We ran r2SCAN molecular dynamics on one impact of a neutral 50 eV Ar atom on α-quartz SiO₂(0001) with 9.7 geminal silanols per nm² after 6.3 OH per nm² were exchanged for Cl (straight down the normal, aimed 1.52 Å off the Cl atom sitting 0.7 Å above the top and 1.33 Å off the O atom sitting 2.2 Å below the top, slab at 0 K, at the point of strongest force on the projectile) (remark: the total energy wasn't well conserved; one trajectory, not a mean) and found that its kinetic energy of the projectile is 25.30 eV.
We ran PBEsol ΔSCF on HSE06 geometries on an N atom (bonded to 4 Ga at 1.94 to 1.96 Å; 3.2 Å from the defect's centre; 3.5 Å into the GaN from the interface at the N face (000-1) of GaN) at an N vacancy (charge 0; spin moment 1 μB; 3.6 Å into the GaN from the interface at the N face (000-1) of GaN) in a stack of Al₀.₂₅Ga₀.₇₅N coherently grown on (0001)-oriented GaN (remark: atoms' shifts narrowly missed their lab check; one small model of the interface; the alloy is an ordered stand-in) and found that its initial-state part of the N 1s shift (relative to the same atom without the defect) is 0.03 eV and its final-state (screening) part of the N 1s shift (relative to the same atom without the defect) is -0.16 eV.
When Cd on Ga's site next to a vacancy of Ga in wurtzite GaN in P63mc (net spin 0 μB at charge 0 and 1 μB at charge -1, in a metastable form at charge -1) is calculated with HISS (remark: the same atoms are lower as another defect; a lower electronic state was found; such values missed their lab check), the vertical emission energy if radiative (electron capture at charge 0) is 0.73 eV, the vertical photoionization energy (electron release from charge -1) is 2.94 eV, the vertical emission energy if radiative (hole capture at charge -1) is 1.12 eV and the vertical photoionization energy (hole release from charge 0) is 3.33 eV.
We ran LAK on r2SCAN geometries on a Zn atom (bonded to 4 O; 2.65 Å from the defect) at interstitial H (charge -1; as H on metal; nearest metals Zn at 1.7 Å, Ga at 1.8 Å, Zn at 2.6 Å, Ga at 2.7 Å and Zn at 2.7 Å) in amorphous oxide of Ga and Zn in the atomic ratio 1:1 (remark: such values missed their lab check; a learned potential made the glass; usually not the lowest form at this charge) and found that its quadrupole coupling C_Q of ⁶⁷Zn is 14.7 MHz.
We ran r2SCAN+rVV10 on the removal of one surface atom as GeCl4(g) on Ge(110) bearing one H per top Ge atom, following adsorption of 4.4 HCl per nm² (lateral cell area of 1.36 nm²) (remark: not checked against measurements; a rebuilt layer, which a real surface needn't reach; an upper bound) and found that its removal energy (at the easiest site found, with any ligands taken from the surface) is 2.13 eV.
When the reaction Rh(EtCp)(cod)* + O* → Rh(cyclo[C(CHCH3)CHCHCHCH])(cod)* + OH* on Rh(211) (cod: 1,5-cyclooctadiene) is calculated with rev-vdW-DF2 (remark: this method puts whole depositions too far uphill; an adsorbate's ring lies on the surface, and has nearly left its metal; a bond is so stretched that an adsorbate may be little more than its pieces), the reaction energy (each species adsorbed separately) is -1.25 eV.
We ran PBEsol ΔSCF on r2SCAN+rVV10 geometries on a C atom (bonded to 3 H and C) of intact adsorbed EtOH on partially F-terminated AlN(0001) (three F to every four top Al atoms) (adsorbed at an areal density of 1.00/nm²) (remark: not checked against measurements; the slab has an unscreened polarization field; a bond of the surface opens) and found that its core-level C 1s binding-energy shift (relative to C bonded to 3 H and C in gaseous EtOH) is -0.07 eV.
When OH on a free-standing MoSe₂ monolayer (non-dissociative adsorption, θ = 0.66 nm⁻²) is calculated with HSE06-D3//r2SCAN+rVV10 (remark: not checked against measurements; at best metastable, as a reacted form is lower in r2SCAN+rVV10), the adsorption energy (negative if bound) is -0.48 eV.
We ran RPBE on rescaled r2SCAN geometries on Pt2Al3 in P-3m1 (remark: not checked against measurements) and found that its bulk ballistic conductance per area at 300 K (along [0001]) is 0.323 ×10¹⁵ S/m².
When an O atom (bonded to 3 In and 1 Ga at 1.93 to 2.35 Å) in amorphous oxide of In and Ga in the atomic ratio 1:2 (pristine, quenched model 3) is calculated with HSE06 on r2SCAN geometries (remark: such values missed their lab check; a learned potential made the glass; the sign means little, as η is near 1), the quadrupole coupling C_Q of ¹⁷O is 1.37 MHz.
We ran GGA-PBEsol on rock-salt MgO with 1 Sc for Mg and 1 N for O in 16 formula units (lowest arrangement found, stress-free, space group I4mm, pseudocubic axes a ≤ b ≤ c, single domain at 0 K and fixed strain) (remark: the same calculation in r2SCAN+rVV10 missed its lab check; r2SCAN+rVV10 misses the rise in permittivity seen in real (Be,Mg)O films) and found that its mean static permittivity is 11.4, its static permittivity along a is 11.3, its static permittivity along b is 11.3 and its static permittivity along c is 11.7.
We ran harmonic transition-state theory on RPBE//rev-vdW-DF2 on the reaction Al(C2H5)(MeCp)* → Al(MeCp)* + C2H5* on Al-terminated D023-ZrAl3(110) and found that its log10 of the forward rate constant in s⁻¹ (200 °C) is 10.8, its log10 of the forward rate constant in s⁻¹ (300 °C) is 11.1, its log10 of the forward rate constant in s⁻¹ (400 °C) is 11.4 and its log10 of the backward rate constant in s⁻¹ (300 °C, per site at unit coverages) is 7.2.
We ran r2SCAN + one-dimensional multiphonon theory with HSE06 coupling on tellurium on the oxygen site in α-aluminum oxide (total magnetization (μB): 1 for q = -1, 0 for q = -2) (remark: one charge is never the lowest (negative U); such values missed their lab check badly, and real capture can be far faster) and found that its direct multiphonon capture cross-section at 300 K (electron capture at charge -1) is 1.5e-20 cm².
When H2 adsorbed on Al-terminated γ-TiAl(110) precovered with 10.2 CH3 per nm² (simulation cell of 1.37 nm² in the surface plane) is calculated with optB88-vdW//rev-vdW-DF2 (remark: the same calculation in rev-vdW-DF2 missed its lab check on clean surfaces; the surface itself rearranges; the layer rearranges into a lower form than its reference; the layer has a lower arrangement that the search missed; may include a further rebuilding of the surface), the adsorption energy (negative if bound) is -0.12 eV and the change in adsorption energy from the clean surface (positive if weaker) is -0.07 eV.
We ran r2SCAN meta-GGA on TaSi₂ (tantalum disilicide) in No. 180 (C40 crystal, shear plane (0001), shear direction [-12-10], cell otherwise free to relax) and found that its volume change (at 24.5% shear strain) is 2.3 %.
When the reaction Si-O + HBr → Si-Br + H-O of one molecule with one Si-O bond in B/P co-doped amorphous silica (3 B and 2 P per 14 Si, Si₂₈B₆P₄O₇₅ supercell) (attack on Si bonded to 4 O, cleaving one typical 1.62 Å bond to O that bridges 2 Si at 142°) is calculated with r2SCAN+rVV10 (remark: the glass is a bond-switching model), the calculated gap of the cell at Γ (before the molecule comes) is 5.71 eV and the calculated gap of the cell at Γ (with the molecule beside it, before it reacts) is 5.09 eV.